Calculated properties

Q: What does G₀W₀@r2SCAN (with r2SCAN's spin-orbit coupling added) give for CsNaHg2S3 [Pmm2]?
A: The calculated least direct gap by G0W0 with spin-orbit coupling is 1.87 eV and the calculated excess of the least direct gap over the band gap by G0W0 with spin-orbit coupling is 0.02 eV.

Task: estimate the r2SCAN result for I-Cu2WS4 [I-42m].
Answer: energy of formation -0.55 eV per atom